Task: estimate the r2SCAN+rVV10 result for Br3RbZn (space group Pm-3m).
Answer: net spin moment 0.00 μB per atom

Task: estimate the r²SCAN result for AlGaMn4Mo2 (space group R-3m).
Answer: maximum magnetic moment on an individual atom 3.41 μ_B, net magnetization 1.09 T, magnitude of the spin polarization at the Fermi level 26 % and energy gain of the FM state over the most stable alternative spin configuration 50 meV per magnetic atom

Q: What does r²SCAN give for RuB (space group Cmcm)?
A: The crystallographic density D_x is 9.62 g/cm3, the crystal binding energy relative to isolated atoms is 6.50 eV atom⁻¹ and the D(E_F) is 0.52 per eV per atom.

Q: What does GGA-PBE give for CaF6Li2Mn (space group R3)?
A: The crystallographic density D_x is 2.85 g/cm3, the energy relative to competing phases is 40 meV/atom and the crystal binding energy relative to isolated atoms is 4.61 eV atom⁻¹.

Q: What does r2SCAN+rVV10 give for Cs3Sb (space group P63/mmc)?
A: The net spin moment is 0.00 μB per atom.

Q: What does GGA-PBE give for NiO6V2 (space group P-31m)?
A: The maximum magnetic moment on an individual atom is 1.36 μ_B, the net magnetization is 0.00 T and the energy gain of the FM state over the most stable alternative spin configuration is -57 meV per magnetic atom.

Q: What does r2SCAN+U+rVV10 give for Cl4KMn (space group P-1)?
A: The net spin moment is 0.67 μB per atom.

Q: What does GGA-PBE give for ClS2ScSn (space group Pnma) (non-spin-polarized)?
A: The cell volume per atom is 27.9 Å³/atom.

Q: What does r2SCAN+U give for F2Mn (space group P42/nmc)?
A: The net spin moment is 0.00 μB per atom.

Task: estimate the GGA-PBE result for Ga2HLa (space group P3m1).
Answer: net spin moment 0.00 μB per atom

Task: estimate the r²SCAN result for Fe2Mn2N (space group P4/mmm).
Answer: net spin moment 2.47 μB per atom

Q: What does r2SCAN+rVV10 give for BrCsF2 (space group R-3m)?
A: The shear modulus is 12 GPa and the Young's modulus (Y) is 31 GPa.

Task: estimate the r²SCAN result for F6GePb (space group P-1).
Answer: crystallographic density D_x 6.41 g/cm3 and crystal binding energy relative to isolated atoms 4.18 eV atom⁻¹

Task: estimate the r2SCAN+U result for BeCo2F4O (space group I41/amd).
Answer: maximum magnetic moment on an individual atom 2.60 μ_B, net magnetization 0.00 T and energy gain of the FM state over the most stable alternative spin configuration -15 meV per magnetic atom

Task: estimate the r2SCAN+rVV10 result for BiCsSr (space group P4/nmm).
Answer: shear modulus 6.8 GPa and Young's modulus (Y) 17.9 GPa

Q: What does r²SCAN give for Ba2CuO2F2 (space group I4/mmm)?
A: The bulk modulus K is 89 GPa.

Task: estimate the PBEsol against the same mixture result for I-Cu2S4W (compare: mixture).
Answer: PBEsol energy relative to the mixture of competing phases 75 meV/atom

Task: estimate the r2SCANh result for FHfO3Y (space group Fd-3m).
Answer: calculated lowest direct bandgap 5.66 eV, calculated SOC-corrected band gap 5.63 eV, crystallographic density D_x 7.84 g/cm3 and energy relative to competing phases 155 meV/atom

Task: estimate the constrained RPA (on r2SCAN's bands without spin) result for Cr2MgO4 (space group Fd-3m) (bands: r2scan).
Answer: on-site Coulomb repulsion U in the frontier d bands from constrained RPA 4.5 eV, constrained-RPA Hund's rule coupling in the frontier d manifold 0.52 eV, cRPA U/W ratio of the frontier d bands 2.42 and energy cost of moving an electron between two ions divided by the hopping broadening of its orbitals 3.57

Q: What does GGA-PBE give for CrF6KNi (space group P4/nmm)?
A: The maximum magnetic moment on an individual atom is 2.37 μ_B, the net magnetization is 0.46 T and the energy gain of the FM state over the most stable alternative spin configuration is 5 meV per magnetic atom.

Q: What does r²SCAN give for BaFeIO6 (space group P312)?
A: The crystallographic density D_x is 5.06 g/cm3, the energy relative to competing phases is -33 meV/atom and the crystal binding energy relative to isolated atoms is 4.26 eV atom⁻¹.

Q: What does r²SCAN give for Na2Ti2Bi2O (space group I4/mmm)?
A: The maximum magnetic moment on an individual atom is 0.58 μ_B, the net magnetization is 0.00 T, the magnitude of the spin polarization at the Fermi level is 0.0 % and the energy gain of the FM state over the most stable alternative spin configuration is -24 meV per magnetic atom.

Q: What does r²SCAN give for LiCoSbO4 (space group C2/m)?
A: The crystallographic density D_x is 5.71 g/cm3, the energy relative to competing phases is 60 meV/atom and the crystal binding energy relative to isolated atoms is 4.50 eV atom⁻¹.

Task: estimate the the learned potential PET-OMATPES, at its own relaxed structure and not DFT's result for Ga2Mn2Pt (space group I4/mmm).
Answer: volume after relaxation with a machine learning potential 14.78 Å³/atom, ML-potential energy of formation for structures optimised with the same potential -0.391 eV atom⁻¹ and MLIP energy above competing phases (MLIP-relaxed structures) 148 meV/atom